DFT results

Task: estimate the r2SCAN result for the Σ81 (778)[1-10] symmetric tilt grain boundary in bcc Ta (remark: a lower structure may exist; may depend on the cell's size).
Answer: minimum Ta-Ta distance 2.59 Å